First-principles data

cubic BAs (F-43m), interstitial H, charge -1, no free-carrier scattering, 1e20 defects/cm³ by PBEsol (partly with r2SCAN force constants) + T-matrix and Boltzmann transport (remark: the same calculation in r2SCAN missed its lab check on dopants that give free carriers; from a small supercell, whose images affect the defect strongly) => κ_lat(200 K) 261 W/(m K), κ_lat(400 K) 162 W/(m K), κ_lat(600 K) 125 W/(m K)
α-Ga2O3 (R-3c), Ge on Ga's site, charge +1, no free-carrier scattering, 1e20 defects/cm³, averaged over directions by PBEsol (partly with r2SCAN force constants) + T-matrix and Boltzmann transport (remark: the same calculation in r2SCAN missed its lab check on dopants that give free carriers; the defect's scattering is probably a little low) => κ_lat(200 K) 25.6 W/(m K), κ_lat(400 K) 10.8 W/(m K), κ_lat(600 K) 7.00 W/(m K)
3C-SiC (F-43m), Fe on Si's site, neutral, 1e20 defects/cm³ by HSE06 (partly with r2SCAN force constants) + T-matrix and Boltzmann transport (remark: the same calculation in r2SCAN missed its lab check; may not be converged in the phonon mesh; from a small supercell, whose images affect the defect strongly) => κ_lat(200 K) 474 W/(m K), κ_lat(400 K) 229 W/(m K), κ_lat(600 K) 157 W/(m K)
elemental silicon, chlorine interstitial, charge +1, no free-carrier scattering, 1e20 defects/cm³ by r2SCAN + T-matrix and Boltzmann transport (remark: this method missed its lab check on dopants that give free carriers; rough, as an atom is too loosely held to be harmonic) => κ_lat(200 K) 147 W/(m K), κ_lat(400 K) 74.0 W/(m K), κ_lat(600 K) 50.6 W/(m K)
gallium(III) antimonide by PBEsol (partly with r2SCAN force constants) + Boltzmann transport (3- and 4-phonon and isotope scattering) (remark: the host's gap nearly or wholly closes in this functional; only informally compared with measurements) => κ_lat(200 K) 50.5 W/(m K), κ_lat(300 K) 29.9 W/(m K), κ_lat(400 K) 20.5 W/(m K), κ_lat(600 K) 11.9 W/(m K) [measured: thermal conductivity = 0.35 W/(cm K), or 35 W/(m K) (zincblende, 300 K)]
magnesium monoxide, magnesium-site germanium, charge +2, no free-carrier scattering, 1e20 defects/cm³ by PBEsol (partly with r2SCAN force constants) + T-matrix and Boltzmann transport (remark: the same calculation in r2SCAN missed its lab check on dopants that give free carriers; the defect's scattering is probably a little low) => κ_lat(200 K) 61.5 W/(m K), κ_lat(400 K) 32.1 W/(m K), κ_lat(600 K) 21.2 W/(m K)
aluminium nitride, aluminum-site rhenium, charge +2, 2 unpaired electrons, no free-carrier scattering, 1e20 defects/cm³, averaged over directions by PBEsol (partly with r2SCAN force constants) + T-matrix and Boltzmann transport (remark: the same calculation in r2SCAN missed its lab check on dopants that give free carriers; the defect's scattering is probably a little low; leaves out scattering by the defect's spin or reorientation) => κ_lat(200 K) 110 W/(m K), κ_lat(400 K) 77.1 W/(m K), κ_lat(600 K) 58.9 W/(m K)
C (Fd-3m), interstitial B, charge -1, no free-carrier scattering, 1e20 defects/cm³ by PBEsol (partly with r2SCAN force constants) + T-matrix and Boltzmann transport (remark: the same calculation in r2SCAN missed its lab check on dopants that give free carriers; from a small supercell, whose images affect the defect strongly) => κ_lat(200 K) 1690 W/(m K), κ_lat(400 K) 600 W/(m K), κ_lat(600 K) 466 W/(m K)
BN (F-43m), O on N's site, charge +1, no free-carrier scattering, 1e20 defects/cm³ by r2SCAN + T-matrix and Boltzmann transport (remark: this method missed its lab check on dopants that give free carriers; the defect's scattering is probably a little low) => κ_lat(200 K) 1320 W/(m K), κ_lat(400 K) 474 W/(m K), κ_lat(600 K) 346 W/(m K)
α-aluminium oxide, aluminum-site nickel, charge +1, no free-carrier scattering, 1e20 defects/cm³, averaged over directions by HSE06 (partly with r2SCAN force constants) + T-matrix and Boltzmann transport (remark: the same calculation in r2SCAN missed its lab check on dopants that give free carriers; the defect's scattering is probably a little low) => κ_lat(200 K) 62.1 W/(m K), κ_lat(400 K) 24.1 W/(m K), κ_lat(600 K) 15.6 W/(m K)
germanium, substitutional selenium, charge +1, 1 unpaired electron, no free-carrier scattering, 1e20 defects/cm³ by PBEsol (partly with r2SCAN force constants) + T-matrix and Boltzmann transport (remark: the same calculation in r2SCAN missed its lab check on dopants that give free carriers; leaves out scattering by the defect's spin or reorientation; from a small supercell, whose images affect the defect strongly; the host's gap nearly or wholly closes in this functional; sensitive to a small gap between the defect's levels) => κ_lat(200 K) 49.9 W/(m K), κ_lat(400 K) 27.0 W/(m K), κ_lat(600 K) 18.2 W/(m K)
gallium monophosphide by r2SCAN + Boltzmann transport (3- and 4-phonon and isotope scattering) (remark: only informally compared with measurements) => κ_lat(200 K) 175 W/(m K), κ_lat(300 K) 104 W/(m K), κ_lat(400 K) 71.8 W/(m K), κ_lat(600 K) 42.5 W/(m K) [measured: thermal conductivity = 0.77 W/(cm K) (300 K, n-type)]
wurtzite GaN (P63mc), Pt on Ga's site, neutral, 3 unpaired electrons, 1e20 defects/cm³, averaged over directions by r2SCAN + T-matrix and Boltzmann transport (remark: this method missed its lab check; leaves out scattering by the defect's spin or reorientation) => κ_lat(200 K) 123 W/(m K), κ_lat(400 K) 77.2 W/(m K), κ_lat(600 K) 57.9 W/(m K)
β-trisilicon tetranitride (P63/m, #176), silicon-site titanium, neutral, 1e20 defects/cm³, averaged over directions by PBEsol (partly with r2SCAN force constants) + T-matrix and Boltzmann transport (remark: the same calculation in r2SCAN missed its lab check; this method makes the pure crystal's conductivity far too high) => κ_lat(200 K) 127 W/(m K), κ_lat(400 K) 68.3 W/(m K), κ_lat(600 K) 47.3 W/(m K)
zinc-blende Ge0.5Si0.5 (F-43m, #216), silicon-site zinc, ordered model, charge -2, no free-carrier scattering, 1e20 defects/cm³ by r2SCAN + T-matrix and Boltzmann transport (remark: this method missed its lab check on dopants that give free carriers; the real, disordered material conducts heat much less well) => κ_lat(200 K) 83.8 W/(m K), κ_lat(400 K) 47.2 W/(m K), κ_lat(600 K) 34.6 W/(m K)
monoclinic hafnium dioxide, oxygen-site carbon, threefold O site, charge +4, C relaxed off the site, like an interstitial beside a vacancy, no free-carrier scattering, 1e20 defects/cm³, averaged over directions by r2SCAN + T-matrix and Boltzmann transport (remark: this method missed its lab check on dopants that give free carriers; the defect's scattering is probably a little low; the host's anharmonic force constants fit less well than usual) => κ_lat(200 K) 12.4 W/(m K), κ_lat(400 K) 7.22 W/(m K), κ_lat(600 K) 5.29 W/(m K)
cadmium(II) telluride by PBEsol (partly with r2SCAN force constants) + Boltzmann transport (3- and 4-phonon and isotope scattering) (remark: well above measurements, though those samples conduct poorly) => κ_lat(200 K) 10.5 W/(m K), κ_lat(300 K) 6.16 W/(m K), κ_lat(400 K) 4.20 W/(m K), κ_lat(600 K) 2.39 W/(m K) [measured: thermal conductivity = 6.28 W/(m K) (lattice part)]
zinc-blende InAs (F-43m), S on As's site, charge +1, no free-carrier scattering, 1e20 defects/cm³ by HSE06 (partly with r2SCAN force constants) + T-matrix and Boltzmann transport (remark: the same calculation in r2SCAN missed its lab check on dopants that give free carriers; the defect's scattering is probably a little low) => κ_lat(200 K) 35.5 W/(m K), κ_lat(400 K) 16.9 W/(m K), κ_lat(600 K) 10.5 W/(m K)
bixbyite indium sesquioxide (Ia-3, #206), indium-site tin, S6-symmetric In site, charge +1, no free-carrier scattering, 1e20 defects/cm³ by PBEsol (partly with r2SCAN force constants) + T-matrix and Boltzmann transport (remark: the same calculation in r2SCAN missed its lab check on dopants that give free carriers; the defect's scattering is probably a little low) => κ_lat(200 K) 21.7 W/(m K), κ_lat(400 K) 9.11 W/(m K), κ_lat(600 K) 6.03 W/(m K)
indium monophosphide, indium-site arsenic, neutral, 1e20 defects/cm³ by r2SCAN + T-matrix and Boltzmann transport (remark: this method missed its lab check) => κ_lat(200 K) 21.6 W/(m K), κ_lat(400 K) 13.5 W/(m K), κ_lat(600 K) 9.81 W/(m K)
rutile germanium oxide, germanium-site phosphorus, charge +1, no free-carrier scattering, 1e20 defects/cm³, averaged over directions by HSE06 (partly with r2SCAN force constants) + T-matrix and Boltzmann transport (remark: the same calculation in r2SCAN missed its lab check on dopants that give free carriers; the defect's scattering is probably a little low) => κ_lat(200 K) 76.8 W/(m K), κ_lat(400 K) 33.1 W/(m K), κ_lat(600 K) 21.4 W/(m K)